Crystal; Space group; Case; Theory; Remark; Result
CaAgRhH₆; F4̄3m; -; DFT-PBEsol; without LO-TO splitting; highest zone-center phonon 1904 cm-1
AuGeP₂; I4̄2d; -; vdW-DF3-opt2; -; computed band gap 0.00 eV
Au₂Te₂S; C2/m; -; DFT-r2SCAN; -; mean distance from the Au site to its first shell of neighbours 2.843 Å
Cd2Sn2PAs3; C2; -; DFT-PBEsol; -; "shear modulus (Hill average) 24.80 GPa; Young's modulus (Hill average) 64.97 GPa; Poisson's ratio (Hill average) 0.310; longitudinal speed of sound in a polycrystal 4.053 km/s; transverse speed of sound in a polycrystal 2.127 km/s; elastic Debye temperature 235.5 K"
MgCu₄Sn; F4̄3m; (001)-plane biaxial strain: +2%; r²SCAN+rVV10; -; "density of states within about 0.2 eV of the Fermi level 0.147 states/eV per atom; energy relative to the unstrained cell 7.110 meV/atom; mean in-plane stress, positive in tension 3.874 GPa"
CsCuSe; Cmcm; -; PBE0+SOC; -; elastic Debye temperature 120.8 K
eta-Mn₃N₂; -; uniaxially strained by -0.8% along [001]; DFT-HSE06; -; computed band gap 0.00 eV
Lu₃AsS₂; P3̄m1; -; PET-OMat-S (machine-learned potential); -; formation energy -1.75 eV/atom
V₅Ga; Cmmm; -; DFT-r2SCAN; -; density of states within about 0.2 eV of the Fermi level 0.937 states/eV per atom
Li₂SnO₃; Cmmm; under uniaxial strain of +2.4% in the [100] direction, other dimensions fixed; HSE06+BSE; -; "binding energy of the lowest direct exciton 0.504 eV; energy of the lowest bright exciton 3.724 eV; refractive index at 589 nm with excitons 1.919"
Pd2Ni4ZnCd5; I4/mmm; -; optB88-vdW; -; volume 15.7 Å³/atom
ordered Mg₀.₅Hg₀.₅O; R3̄m; at 4 gigapascals; LAK; -; volume 13.3 Å³/atom
SrAuBi; P6₃/mmc; -; DFT (LDA); without LO-TO splitting; highest zone-center phonon 136 cm-1
ordered BeSiP₀.₅As₁.₅; C2; -; r²SCAN+D4; -; volume 18.2 Å³/atom
Ti₂Mo₂C₃; I4/mmm; -; DFT-PBEsol; -; resistivity at 300 K 35.2 μΩ cm
TiWC; P31m; -; DFT-r2SCAN; -; density of states within about 0.2 eV of the Fermi level 0.440 states/eV per atom
Cr3MnSn2; P4mm; -; HSE03; -; lowest optical phonon at the zone centre (negative if imaginary) 89.17 cm⁻¹
TiFe₂Co₂Au; Imm2; (001)-plane biaxial strain: +1%; PBEsol+DMFT; -; computed band gap 0.00 eV
AgGa₂SbTe₂; I4̄m2; with the lattice vectors of AgGa₂AsTe₂; PBE0+SOC; -; computed band gap 1.09 eV
MnIr2; Cmmm; +3.6% uniaxial strain along [010]; DFT-r2SCAN; doubtful: two programs disagree under PBEsol; mean transverse strain -0.982 %
MoPt2-type VNi₂; -; under uniaxial strain of +3% in the [001] direction, other dimensions fixed; LDA (VWN); -; computed band gap 0.00 eV
Ti₂GaP; Cmcm; -; DFT-r2SCAN; -; formation energy -0.89 eV/atom
LiAlSnPbO6; R3; -; DFT-r2SCAN; -; "density 6.823 g/cm³; mean distance to the nearest neighbour 1.955 Å; lattice constant a 5.185 Å; lattice constant c 14.29 Å; mean distance from Pb to its 6 nearest neighbours 2.193 Å; mean distance from Sn to its 6 nearest neighbours 2.071 Å"
ordered In₀.₄Ga₀.₄Al₀.₂As; R3m; -; r²SCAN+SOC; -; formation energy -0.44 eV/atom